Simulation summary

cubic IrBaKH6 (F-43m); r2SCAN with spin–orbit coupling; spin-orbit splitting energy Δ_0 of the valence band: 0.58 eV; valence-band spin splitting: 0.00 meV; conduction-band spin splitting: 5 meV; coefficient α of the linear-in-k spin splitting in the conduction band: 0.14 eV Å
trigonal OsNa2F6 (P-31m), 189Os Mössbauer spectroscopy; r2SCAN meta-GGA; δ(Os) relative to the ¹⁸⁹Ir source: 1.57 mm/s
Hf3ZrIr12 (P4/mmm); r2SCAN meta-GGA; 450 nm reflectance: 46 %; 550 nm reflectance: 47 %; 633 nm reflectance: 53 %; 650 nm reflectance: 52 %
tetragonal PtMg2BaSi (I4mm); r2SCAN meta-GGA; reflectance trough wavelength: 440 nm; reflectance R(λ_dip): 46 %
Ti4AuIn3 (P4/mmm); r2SCAN meta-GGA; heat of formation: -0.3 eV atom⁻¹
rhombohedral TmTlLi2Cl6 (R-3); r2SCAN+rVV10; electron DOS mass m_de: 2.3 m_e; conduction-band effective DOS at room temperature: 8.9e+19 cm^-3; E_CB2 − E_CB1: 0.10 eV; hole effective mass: 1.4 m_e; hole density-of-states effective mass: 1.6 m_e; N_v at room temperature: 5e+19 cm^-3
CuMg30NiO32 (P4/mmm); r2SCAN+U; copper site moment: -0.69 μ_B; nickel site moment: 1.69 μ_B
tetragonal PtLa2CaSr (P4/mmm); r2SCAN meta-GGA; interband imaginary permittivity ε″ at 0.5 eV: 50; interband imaginary permittivity ε″ at 0.75 eV: 34; interband imaginary permittivity ε″ at 1 eV: 25; interband imaginary permittivity ε″ at 1.25 eV: 23; interband imaginary permittivity ε″ at 1.5 eV: 18; interband imaginary permittivity ε″ at 2 eV: 12
In2Sn3Bi2 (Pnnm); r2SCAN+rVV10; average Bader charge of In: 0.18 e; average Bader charge of Sn: -0.07 e; average Bader charge of Bi: -0.07 e
rhombohedral LaLiNa2Br6 (R3); r2SCAN+rVV10; absolute value of eQV_zz/h at the lanthanum nucleus: 2.01 MHz; maximum lanthanum nuclear quadrupole resonance (NQR) frequency: 0.432 MHz
tetragonal In2PdIrSr (P4/nmm); r2SCAN meta-GGA; absorption cross section per particle volume (C_abs/V) for a small sphere immersed in water, 400 to 700 nm: 25 μm²/μm³; absorption cross section per particle volume (C_abs/V) for a small sphere immersed in water, 700 to 1350 nm: 5.9 μm²/μm³
monoclinic ZrNpSr2S6 (P2_1/c); r2SCAN+rVV10; mean atomic volume: 25 Å³/atom